Simulation summary

According to r2SCAN meta-GGA, CaNiCuP2 [P4/nmm] has an electrical resistivity due to phonon scattering at room temperature in the direction of highest conductivity, calculated with r²SCAN of 24.11 micro-ohm cm, a resistivity anisotropy ρ_max/ρ_min (r2SCAN) of 2.19, a Ziman resistivity ρe-ph at T = 77 K (r²SCAN) of 4.33 micro-ohm cm, a phonon-limited temperature coefficient of resistivity α (r2SCAN, 300 K) of 0.372 % per K, a r2SCAN Drude scattering time τ at room temperature of 14.2 fs and a Drude plasma frequency calculated with r2SCAN of 3.41 eV. At the r2SCAN meta-GGA level, Hf5ReOs4 [R-3m] shows an electrical resistivity due to phonon scattering at room temperature in the direction of highest conductivity, calculated with r²SCAN of 3.33 micro-ohm cm, a resistivity anisotropy ρ_max/ρ_min (r2SCAN) of 1.17, a Ziman resistivity ρe-ph at T = 77 K (r²SCAN) of 0.57 micro-ohm cm, a phonon-limited temperature coefficient of resistivity α (r2SCAN, 300 K) of 0.358 % per K, a r2SCAN Drude scattering time τ at room temperature of 58.7 fs and a Drude plasma frequency calculated with r2SCAN of 4.88 eV. At the r2SCAN meta-GGA level, Zr8B12SeS [P-6m2] shows an electrical resistivity due to phonon scattering at room temperature in the direction of highest conductivity, calculated with r²SCAN of 8.39 micro-ohm cm, a resistivity anisotropy ρ_max/ρ_min (r2SCAN) of 1.96, a Ziman resistivity ρe-ph at T = 77 K (r²SCAN) of 0.62 micro-ohm cm, a phonon-limited temperature coefficient of resistivity α (r2SCAN, 300 K) of 0.475 % per K, a r2SCAN Drude scattering time τ at room temperature of 39.6 fs and a Drude plasma frequency calculated with r2SCAN of 3.51 eV. According to r2SCAN meta-GGA, Ti3Fe2Ru [P-3m1] has an electrical resistivity due to phonon scattering at room temperature in the direction of highest conductivity, calculated with r²SCAN of 6.41 micro-ohm cm, a resistivity anisotropy ρ_max/ρ_min (r2SCAN) of 1.01, a Ziman resistivity ρe-ph at T = 77 K (r²SCAN) of 0.53 micro-ohm cm, a phonon-limited temperature coefficient of resistivity α (r2SCAN, 300 K) of 0.405 % per K, a Drude transport lifetime τtr at room temperature of 47.9 fs and a Drude plasma frequency calculated with r2SCAN of 3.97 eV. At the r2SCAN meta-GGA level, ScTi5N6 [C2/m] shows an electrical resistivity due to phonon scattering at room temperature in the direction of highest conductivity, calculated with r²SCAN of 21.33 micro-ohm cm. According to r2SCAN meta-GGA, Hf2O [P-31m] has an electrical resistivity due to phonon scattering at room temperature in the direction of highest conductivity, calculated with r²SCAN of 21.67 micro-ohm cm, a resistivity anisotropy ρ_max/ρ_min (r2SCAN) of 2.36, a Ziman resistivity ρe-ph at T = 77 K (r²SCAN) of 5.55 micro-ohm cm, a phonon-limited temperature coefficient of resistivity α (r2SCAN, 300 K) of 0.372 % per K, a r2SCAN Drude scattering time τ at room temperature of 19.9 fs and a Drude plasma frequency calculated with r2SCAN of 2.65 eV. According to r2SCAN meta-GGA, MoZn2 [P6_3/mmc] has an electrical resistivity due to phonon scattering at room temperature in the direction of highest conductivity, calculated with r²SCAN of 31.19 micro-ohm cm, a resistivity anisotropy ρ_max/ρ_min (r2SCAN) of 1.88, a Ziman resistivity ρe-ph at T = 77 K (r²SCAN) of 7.23 micro-ohm cm, a phonon-limited temperature coefficient of resistivity α (r2SCAN, 300 K) of 0.360 % per K, a r2SCAN Drude scattering time τ at room temperature of 8.2 fs and a Drude plasma frequency calculated with r2SCAN of 3.62 eV. According to r2SCAN meta-GGA, HfNb5Mo6 [P-3m1] has an electrical resistivity due to phonon scattering at room temperature in the direction of highest conductivity, calculated with r²SCAN of 8.03 micro-ohm cm, a resistivity anisotropy ρ_max/ρ_min (r2SCAN) of 1.13, a Ziman resistivity ρe-ph at T = 77 K (r²SCAN) of 1.11 micro-ohm cm, a phonon-limited temperature coefficient of resistivity α (r2SCAN, 300 K) of 0.370 % per K, a r2SCAN Drude scattering time τ at room temperature of 11.7 fs and a Drude plasma frequency calculated with r2SCAN of 7.08 eV.